[r2SCAN+D3(BJ)] Cs₂MoOCl₅ (I4mm, tetragonal), (100) slab, 7.2 Å thick: valence band maximum below the vacuum level = 5.92 eV